Ag2Bi (R-3m, rhombohedral) | r²SCAN | N(E) within ~0.2 eV of EF: 0.278 states/eV per atom | average Fermi velocity: 11.59 10⁵ m/s
Mg2SSe (P-4m2, tetragonal), (001)-plane biaxial strain: -2% | r2SCAN+rVV10 | volume per atom: 24 A^3/atom
Ba3Ru2FeO9 (P6_3/mmc, hexagonal) | PBE+U | magnetization M: 0.5 Bohr magnetons per atom
CdMn2ZnSe4 (Pm) | HSE06 (remark: not the ground state) | maximum local spin moment: 4.513 μB